DFT results

1. Ag2In3 [C2/m]: PBEsol formation energy per atom 0.00 eV/atom
2. tetragonal ordered FeGe₀.₅Si₀.₅ (110) [P4/mmm], 3.9 Å film: PBEsol+DMFT largest paramagnetic-state d-shell local moment at long times 1.149 Bohr magnetons, largest equal-time local magnetic moment of any d shell 1.981 Bohr magnetons, quasiparticle mass renormalisation 2.940
3. tetragonal ordered Ta₀.₈Nb₀.₂Ir [P4/mmm]: PBEsol (remark: without LO-TO splitting) highest optical phonon frequency at Γ 221 cm^-1
4. tetragonal Ti₅In₂Sb [I4/mmm], neutral Ti vacancy defect (VTi) (next to 4 Sb and 8 Ti), 32-atom cell: PBEsol DOS near E_F (about ±0.4 eV) 0.980 states/eV per atom